DFT (r2SCAN) predicts that WGeO4 (#52) (remark: doubtful) has a hole effective mass (harmonic mean over directions) of 3.503 m₀.
MS-PBEl gives Ga2F3 (C2/m) (at 8 GPa) (remark: doubtful) a hole effective mass (harmonic mean over directions) of 1.839 m₀.